Computed values

## amorphous SiO2 with 4.1 OH per nm², bis(acetylacetonato)dicarbonylruthenium adsorbed on a full inhibitor layer of bis(dimethylamino)dimethylsilane (bound by SiMe2(NMe2)2 + H* → SiC4H12N* + C2H7N; 2.1 per nm²), less one molecule per cell,, 1.45 nm² cell, gas at 10 Pa
transition-state theory on r2SCAN+rVV10 results
remark: not checked against measurements; one patch of a glass that a learned potential made; the reference layer relaxed to a lower form; the slab has a lower form; with estimated vibrations
log10 of the equilibrium fractional coverage by the intact molecule at 250 °C, ignoring reactions: -5.3